We ran HSE06 on r²SCAN geometries on N on C's site at the Si core of the basal 90° Shockley partial in SiC (P63mc) (4H polytype, Burgers vector 1/3⟨1-100⟩, line along ⟨11-20⟩, glide plane (0001), core structure: glide set, with the single-period reconstruction, one defect per 12.3 Å of line) (remark: the same calculation in r2SCAN missed its lab check in Si; the clean core has a lower form, which was corrected for) and found that its binding energy to the dislocation in charge state +1 (positive = attractive) is 0.25 eV.
When titanium on the aluminum site at the undissociated basal-plane screw dislocation in AlN (P6_3mc, no. 186) (Burgers vector 1/3⟨11-20⟩, line along ⟨11-20⟩, core structure: shuffle set, in the middle of a six-membered ring, one defect per 12.4 Å of line) is calculated with HSE06 on r²SCAN geometries (remark: the same calculation in r2SCAN missed its lab check in Si), the binding energy to the dislocation in charge state +1 (positive = attractive) is 0.65 eV, the binding energy to the dislocation in charge state 0 (positive = attractive) is 1.32 eV and the binding energy to the dislocation in charge state -1 (positive = attractive) is 1.88 eV.